Computed values

AMSET without the carriers' screening of phonons (r2SCAN's bands fitted to HSE06's, with spin-orbit coupling) predicts that copper tantalum telluride (Cu3TaTe4) in Fmm2 has a fraction of electron scattering due to polar phonons in the pure crystal at 600 K of 94 %, a ratio of the maximum n-type power factor along the best axis to the worst-axis power factor at the same carrier concentration (AMSET, 600 K) of 1.8, an AMSET-calculated best-axis power factor (PF) at 600 K, maximized over electron concentration of 36.7 μW/(cm K²), an electrical conductivity σ calculated with AMSET for 10¹⁹ cm⁻³ electron doping at 600 K of 38 S/cm and an AMSET-calculated mobility at 600 K for an electron concentration of 10¹⁹ cm⁻³ of 24 cm²/(V s).